Calculated properties

Compound; System; Functional; Remark; Result
one O atom on free-standing graphene with a six-atom hole (one ring) whose 6 rim atoms each carry one F; -; rev-vdW-DF2 on r²SCAN+rVV10 geometries; barely checked against measurements; "binding energy (at its deepest site, against the free atom, positive if bound) 3.00 eV; energy relative to ½ O2 (at its deepest site) 0.07 eV; energy relative to an adatom on the pristine sheet (at its deepest site) -0.82 eV"
silicon-rich hydrogenated amorphous silicon nitride (SiN:H) with 13% H (modelled as Si52N56H16); one NH3 molecule, at one cell's bottleneck, centred 1.57 Å from the nearest atom of the undisturbed glass, closest contact H to H 1.31 Å; r²SCAN+rVV10; "not checked against measurements; the glass is a bond-switching model; bonds of the glass change; for the intact gas, which may also react with the glass; the gas only turns or shifts at the saddle; a lower path may be missing"; "barrier to permeation (highest point of the easiest path through the glass, relative to the free gas) 3.23 eV; barrier to diffusion (highest point of the easiest path through the glass, relative to the lowest site) 4.19 eV; zero-point correction to the barrier to permeation 0.14 eV"
gaseous Mo(MeCp)2; name: bis(methylcyclopentadienyl)molybdenum; binary-encounter-Bethe (BEB) theory on G0W0 levels//ωB97X-D3(BJ); not checked against measurements; "total electron-impact ionization cross section at 50 eV 37.3 Å²; total electron-impact ionization cross section at 70 eV 38.6 Å²; total electron-impact ionization cross section at 100 eV 36.9 Å²; total electron-impact ionization cross section at 200 eV 28.7 Å²; total electron-impact ionization cross section at 500 eV 16.6 Å²; total electron-impact ionization cross section at 1000 eV 10.0 Å²"
a-InGaZnO4 with OH coverage of 6.9 nm⁻²; "C atom (in C12H33HfN4; bonded to 2 H, N and C; one of 4 alike) of reacted Hf(NEtMe)4 (turned into C12H33HfN4 (with H from the slab, on Ga and O)), coverage 0.43 per nm²"; r²SCAN on r²SCAN+rVV10 geometries; "one small patch, and a learned potential made the glass; the surface is metastable, as it has a lower form; other products may be lower"; "Bader charge of C (ground state) 0.40 e; Bader charge of C (with the core hole, counting its charge) -0.76 e; adsorbate's gain of Bader electrons with the core hole (which overstates the charge transfer) 0.14; range of the initial-state C 1s shifts over the like atoms (highest less lowest) 0.45 eV"